CrTiN2 (R-3m) by PBEsol -> magnetization M 0.51 Bohr magnetons per atom
Al3Si4Sb3 (Imm2) by r2SCAN+rVV10 -> magnetization M 0.00 Bohr magnetons per atom
Cu2RhO2F (P-1) by r2SCAN+U (remark: the magnetic order is undecided) -> magnetization M 0.04 Bohr magnetons per atom
CuAl3As2Se2 (P-4m2) by r²SCAN -> magnetization M 0.00 Bohr magnetons per atom
GeV2O7 (C2/c) by r2SCAN+rVV10 -> magnetization M 0.00 Bohr magnetons per atom
Re2Tc5Os2Ge (Amm2) by r²SCAN -> magnetization M 0.00 Bohr magnetons per atom
CoGaNbS4 (Pc) by r2SCAN+rVV10 -> magnetization M 0.00 Bohr magnetons per atom
Co3PdCu4Be2 (P4/mmm) by r²SCAN -> magnetization M 0.00 Bohr magnetons per atom
CaMn2F6 (P-3m1) by r2SCAN+U -> magnetization M 0.00 Bohr magnetons per atom
Ta10Ag10Zn17Ge4 (P4/m) by r²SCAN -> magnetization M 0.00 Bohr magnetons per atom
Mg3Ni2Fe3GaO11 (R3m) by r2SCAN+U -> magnetization M 0.00 Bohr magnetons per atom
YInTiO5 (Cmc21) by r²SCAN -> magnetization M 0.00 Bohr magnetons per atom
WFeSi2 (Pbam) by r²SCAN -> magnetization M 0.00 Bohr magnetons per atom
LiMoN2 (P63/mmc) by r²SCAN (remark: the magnetic order is undecided) -> magnetization M 0.07 Bohr magnetons per atom
Ba3MoS6 (P1) by r²SCAN -> magnetization M 0.00 Bohr magnetons per atom
SnMo2O7 (C2/c) by r2SCAN+rVV10 (remark: the magnetic order is undecided) -> magnetization M 0.03 Bohr magnetons per atom